First-principles data

reaction Pt(Cp)* → Pt(cyclo[CCHCHCHCH])* + H* on Pt(111) by r²SCAN+rVV10//rev-vdW-DF2 (remark: the same calculation in rev-vdW-DF2 missed its lab check; the barrier may be too low, as DFT didn't follow the whole path) → forward activation barrier from the adsorbed reactant 0.48 eV